Simulation summary

Formula; Space group; System; Theory; Remark; Result
Mn3Pt; P6_3/mmc; -; HSE12s; doubtful: a missing or small moment may come from starting with too little spin, or none; lowest ω_opt(Γ) (< 0 if imaginary) -325.6 cm⁻¹
SnGe7Si4; P3m1; -; HISS; -; V/N 22 Å^3/atom
SrPbMgO2ICl; Cm; -; MACE-MPA-0 (machine-learned potential); without LO-TO splitting; highest Γ-point phonon frequency 600 cm⁻¹
Cd4Hg2S4TeSe; P1; (001) plane strained biaxially by +4.5%, remaining dimensions unchanged; PBEsol; without LO-TO splitting; highest Γ-point phonon frequency 250 cm⁻¹
CaPdBi2O6; R3; on the lattice of SrPdBi2O6; r2SCAN; -; static dielectric constant 28
ZrIrCuZn; I-4m2; -; HSE06; -; V/N 15 Å^3/atom
Sc2ZnO4; R3m; at 8 GPa; RS-DDH; -; computed direct gap Eg,dir 5.565 eV
TiIrCu2; P4/mmm; -; r2SCAN; -; room-temperature resistivity 32 μΩ cm
Mn2P; I4/mcm; [001]–[110] shear strain: +2.4%; r2SCAN; -; lowest ω_opt(Γ) (< 0 if imaginary) 171.2 cm⁻¹
VMoC2; R3m; in the unit cell of TiMoC2; PBEsol; -; "resistivity–mean free path product in the basal plane 12.91 10⁻¹⁶ Ω m²; ρ0 × λ (∥ c) 7.595 10⁻¹⁶ Ω m²"
In5NP2As2; R3m; -1.6% biaxial strain in the (0001) plane; PBEsol; without LO-TO splitting; highest Γ-point phonon frequency 501 cm⁻¹
ZnTe; P6_422; -1.2% (11-20) biaxial strain; r2SCAN; -; "strain energy per atom 2.538 meV per atom; mean in-plane normal stress in the tension-positive convention -1.318 GPa"
Ga6AlAsSb6; Imm2; -1% uniaxial strain along [100]; r2SCAN; -; "strain energy per atom 0.830 meV per atom; uniaxial stress (tension positive) -0.959 GPa"
Al5AsSb4; R3m; at p = 0.5 GPa; HSE06; -; computed direct gap Eg,dir 1.086 eV
In4N2PAs; P3m1; -; HSE06; -; computed Eg 0.0 eV
In3AlSb2As2; C2; at p = 0.5 GPa; PBEsol; -; V/N 29 Å^3/atom
WC-type RuB; -; +1.2% (11-20) biaxial strain; rev-vdW-DF2; without LO-TO splitting; highest Γ-point phonon frequency 522 cm⁻¹
NbCdI4; C2/m; -; vdW-DF3-opt1; -; mean density of states in a window of roughly ±0.2 eV centred on EF 0.700 states/eV per atom
BaCu2SiSe2Te2; C2; -; rev-vdW-DF2; -; hole effective mass (harmonic mean over directions) 1.332 mₑ
LiZr3; P6_3/mmc; -; r2SCAN; -; computed Eg 0.0 eV
rock-salt PbSe; Fm-3m; +2.4% biaxial strain in the (110) plane, other dimensions held; r2SCAN; -; "strain energy per atom 12.04 meV per atom; mean in-plane normal stress in the tension-positive convention 2.581 GPa"
InGa3PSb3; P3m1; uniaxially strained by +2% along [0001]; PBEsol; -; V/N 28 Å^3/atom
γ-P3N5; Imm2; -; HSE06+BSE; -; "electron–hole binding energy of the lowest direct excitonic state 0.513 eV; n at 589 nm including e–h interaction 2.279"
Ba4Zn5Bi; C2/m; -; optB88-vdW; -; enthalpy of formation -0.4 eV atom⁻¹